Computed values

compound; symmetry; lab value; theory; energy of formation [eV per atom]
Cl2Se6Te; C2/c; -; r2SCAN+rVV10; -0.17
CaGd7Ni8O16; P-1; -; hybrid DFT (HSE06); -2.42
AuInSe3Zn; Cm; -; r2SCAN+rVV10; -0.48
α-CuInSe2; -; formation enthalpy = -200 kJ/mol, or -0.52 eV/atom; HSEsol; -0.59